DFT results

1. orthorhombic Cu<sub>2</sub>BeSiSe<sub>4</sub> (No. 25): SevenNet-0 (machine-learned potential) volume 20.2 Å³/atom
2. rhombohedral Pb<sub>3</sub>CdS<sub>3</sub>Se (No. 160): SevenNet-l3i5 (machine-learned potential) (remark: without LO-TO splitting) highest zone-center phonon 233 cm-1